non-crystalline Ga-Zn oxide of metal composition Ga:Zn = 2:1, O atom (bonded to 1 Ga and 2 Zn; 3.23 Å from the defect) at an O vacancy (charge +2; the missing O was bonded to 3 Ga; nearest metals Ga at 1.7 Å, Ga at 1.9 Å, Ga at 2.5 Å, Ga at 3.3 Å and Zn at 3.3 Å); LAK on r2SCAN geometries (remark: such values missed their lab check; a learned potential made the glass; includes a lasting rearrangement of the glass; the sign means little, as η is near 1); oxygen-17 quadrupolar coupling C_Q -3.04 MHz
amorphous 3:2:1 indium-gallium-zinc oxide, O atom (bonded to 3 In and 1 Ga; 2.96 Å from the defect) at an O vacancy holding two H (charge +2; as one H on metal and a hydroxyl; the missing O was bonded to 3 In and 1 Ga; nearest metals In at 2.1 Å, In at 2.2 Å, Ga at 2.4 Å, In at 2.4 Å and Ga at 3.7 Å); r²SCAN (remark: such values missed their lab check; a learned potential made the glass); oxygen-17 quadrupolar coupling C_Q -1.25 MHz; quadrupole asymmetry parameter η 0.39
non-crystalline In-Ga oxide of metal composition In:Ga = 1:2, O atom (bonded to 2 In and 1 Ga; 1.59 Å from the defect) at interstitial H (charge +1; as a hydroxyl; nearest metals Ga at 2.4 Å, Ga at 2.5 Å, In at 2.6 Å, Ga at 2.9 Å and In at 3.3 Å); LAK on r2SCAN geometries (remark: such values missed their lab check; a learned potential made the glass; includes a lasting rearrangement of the glass); oxygen-17 quadrupolar coupling C_Q -3.54 MHz
amorphous Ga-Zn oxide (Ga:Zn = 1:1), O atom (bonded to 2 Ga and 1 Zn; 3.01 Å from the defect) at an O vacancy holding two H (charge 0; as two H on metals; the missing O was bonded to 2 Ga and 1 Zn; nearest metals Ga at 1.8 Å, Ga at 2.1 Å, Zn at 2.1 Å, Ga at 3.5 Å and Zn at 3.7 Å); LAK on r2SCAN geometries (remark: such values missed their lab check; a learned potential made the glass); oxygen-17 quadrupolar coupling C_Q 6.11 MHz
non-crystalline In-Zn oxide of metal composition In:Zn = 1:2, O atom (bonded to 2 In and 2 Zn; 2.55 Å from the defect) at two interstitial H from a split H2 (charge 0; as one H on metal and a hydroxyl; the metals nearest to either H are Zn at 1.6 Å, Zn at 2.4 Å, Zn at 2.4 Å, Zn at 2.5 Å and In at 2.6 Å); HSE06 on r2SCAN geometries (remark: such values missed their lab check; a learned potential made the glass); oxygen-17 quadrupolar coupling C_Q 1.80 MHz
amorphous 1:4:1 indium-gallium-zinc oxide, O atom (bonded to 2 Ga and 1 Zn at 1.87 to 1.94 Å), pristine structure from quench run 8; LAK on r2SCAN geometries (remark: such values missed their lab check; a learned potential made the glass); oxygen-17 quadrupolar coupling C_Q 5.27 MHz
non-crystalline In-Zn oxide of metal composition In:Zn = 2:1, O atom (bonded to 4 In; 2.85 Å from the defect) at an O vacancy holding two H (charge 0; as two H on metals; the missing O was bonded to 3 In and 1 Zn; nearest metals In at 2.0 Å, In at 2.1 Å, In at 2.4 Å, Zn at 2.7 Å and In at 3.3 Å); HSE06 on r2SCAN geometries (remark: such values missed their lab check; a learned potential made the glass); oxygen-17 quadrupolar coupling C_Q 3.82 MHz
non-crystalline In-Zn oxide of metal composition In:Zn = 5:1, O atom (bonded to 2 In and 1 Zn; to 2 In and 2 Zn without the defect; 1.97 Å from the defect) at an O vacancy (charge +2; the missing O was bonded to 3 In and 1 Zn; nearest metals Zn at 2.1 Å, In at 2.4 Å, In at 2.5 Å, In at 2.6 Å and In at 3.1 Å); LAK on r2SCAN geometries (remark: such values missed their lab check; a learned potential made the glass); oxygen-17 quadrupolar coupling C_Q 3.64 MHz
non-crystalline Ga-Zn oxide of metal composition Ga:Zn = 5:1, O atom (bonded to 3 Ga; 3.59 Å from the defect) at interstitial H (charge +1; as a hydroxyl; nearest metals Ga at 2.3 Å, Ga at 2.5 Å, Zn at 2.6 Å, Ga at 2.6 Å and Zn at 3.1 Å); r²SCAN (remark: such values missed their lab check; a learned potential made the glass); oxygen-17 quadrupolar coupling C_Q -5.70 MHz; quadrupole asymmetry parameter η 0.77
amorphous 1:2:1 indium-gallium-zinc oxide, O atom (bonded to 2 Ga and 2 Zn; 3.27 Å from the defect) at an O vacancy (charge 0; the missing O was bonded to 2 Ga and 1 Zn; nearest metals Ga at 1.6 Å, Ga at 1.9 Å, Zn at 2.6 Å, Ga at 3.0 Å and Ga at 3.1 Å); LAK on r2SCAN geometries (remark: such values missed their lab check; a learned potential made the glass); oxygen-17 quadrupolar coupling C_Q -2.73 MHz
amorphous 2:1:1 indium-gallium-zinc oxide, O atom (bonded to 1 In, 1 Ga and 2 Zn; 3.10 Å from the defect) at an O vacancy (charge +2; the missing O was bonded to 1 In, 2 Ga and 1 Zn; nearest metals Ga at 2.1 Å, Ga at 2.3 Å, In at 2.7 Å, Ga at 3.0 Å and Zn at 3.0 Å); r²SCAN (remark: such values missed their lab check; a learned potential made the glass; includes a lasting rearrangement of the glass); oxygen-17 quadrupolar coupling C_Q -3.11 MHz; quadrupole asymmetry parameter η 0.12
amorphous 2:3:1 indium-gallium-zinc oxide, O atom (bonded to 2 In and 1 Ga at 1.79 to 2.19 Å), pristine structure from quench run 7; r2SCAN with semicore states (remark: such values missed their lab check; a learned potential made the glass); oxygen-17 quadrupolar coupling C_Q 6.20 MHz